Rb2HoGaI6 (R-3) was studied in r2SCAN+rVV10, where its in-plane (ab) electron effective mass equals 0.59 m0 and its me*[001] equals 0.65 m0.
orthorhombic LaY2Mg3Ir2Pd (Amm2, no. 38) was studied in DFT (r2SCAN), where its interband part of Im ε(ω) at a photon energy of 3 eV equals 13 and its interband part of Im ε(ω) at a photon energy of 5 eV equals 5.8.
Within DFT (r2SCAN), Ba3In4Ge4 (Immm) is found to have a formation enthalpy of -0.46 eV per atom.
monoclinic K3CuCd2F9 (C2/m, no. 12) was studied in DFT (r2SCAN), where its b-axis hole mass mh,b equals 1.6 m0 and its mh* at 19° from [10−1] equals 4.2 m0.
orthorhombic CaCuRhO4 (Imma, no. 74) was studied in hybrid DFT (HSE06), where its calculated smallest valence-to-conduction band separation at the same k-point equals 0.78 eV.
The 99Ru Mössbauer effect in rhombohedral Mn3RuS6 (R-3, no. 148) was studied in DFT (r2SCAN), where its isomer shift at Ru nuclei with respect to a metallic Ru absorber equals -0.56 mm/s, its quadrupole coupling eQV_zz at the Ru site equals -0.12 mm/s, its electric field gradient Vzz at Ru equals -1.58 ×10²¹ V/m² and its (Vxx − Vyy)/Vzz at the Ru site equals 0.00.
Within DFT (r2SCAN), monoclinic Ba3Pt2Ag4 (C2/m, no. 12) is found to have an average Ba Bader charge of 1.32 e, an average Pt Bader charge of -1.14 e and an average Ag Bader charge of -0.42 e.
Mn3GaC2 (P63/mmc) was studied in DFT (r2SCAN), where its ħω_p equals 3.04 eV, its root-mean-square Fermi velocity equals 4.47 ×10⁵ m/s, its ρ0λ product equals 25.2 ×10⁻¹⁶ Ω m², its minimum plasma frequency equals 0.95 eV, its ωp,max equals 3.67 eV and its ρλ along the most favorable axis equals 17.5 ×10⁻¹⁶ Ω m².
Within DFT (r2SCAN), trigonal RbSb(PO4)2 (P-3, no. 147) is found to have a mean atomic volume of 14.8 Å³ per atom.
orthorhombic BaAu10In2 (Fmmm, no. 69) was studied in DFT (r2SCAN), where its n(In 5p) per atom summed over filled states equals 2.5 and its centre of gravity of the occupied In 5p states with respect to the Fermi energy equals -4.14 eV.
tetragonal Fr2KMnF6 (I4/mmm, no. 139) was studied in hybrid DFT (HSE06), where its calculated smallest valence-to-conduction band separation at the same k-point equals 3.61 eV and its calculated band gap in the presence of spin-orbit coupling equals 3.58 eV.
Within DFT (r2SCAN), monoclinic Sc2MoC2 (C2/c, no. 15) is found to have a volume-normalized absorption cross section of a small nanosphere in water (400–700 nm) of 16 μm²/μm³ and a volume-normalized absorption cross section of a small nanosphere in water (700–1350 nm) of 8.0 μm²/μm³.
Within r2SCAN+rVV10, tetragonal RaAtF (P4/nmm, no. 129) is found to have a formation enthalpy of -3.03 eV per atom.
orthorhombic Ca2GaGe3 (Fmmm, no. 69) was studied in DFT (r2SCAN), where its formation enthalpy equals -0.47 eV per atom.
monoclinic Ge5F12 (P21/c, no. 14) was studied in hybrid DFT (HSE06), where its calculated smallest valence-to-conduction band separation at the same k-point equals 5.89 eV and its calculated band gap in the presence of spin-orbit coupling equals 5.83 eV.
monoclinic Pb2Pd(SeO3)2Cl2 (P21/c, no. 14) was studied in DFT (r2SCAN), where its n(Pb 6s) per atom summed over filled states equals 1.9, its Pb 6s-band center vs. VBM (occupied states) equals -5.89 eV, its n(Pb 6p) per atom summed over filled states equals 0.9, its Pb 6p-band center vs. VBM (occupied states) equals -3.51 eV, its n(Pd 4d) per atom summed over filled states equals 8.7 and its Pd 4d-band center vs. VBM (occupied states) equals -1.64 eV.